With r2SCAN, we obtain for an O atom (bonded to 1 In and 2 Ga; 4.00 Å from the defect) at interstitial H (charge +1; as a hydroxyl; nearest metals Ga at 2.4 Å, Zn at 2.5 Å, Ga at 2.7 Å, Ga at 3.4 Å and Zn at 3.5 Å) in amorphous InGaZnO$_{4}$ with a low mass density of 5.24 g cm⁻³ (remark: such values missed their lab check; a learned potential made the glass) a ¹⁷O quadrupolar coupling constant C_Q of 5.33 MHz and a η (EFG) of 0.45.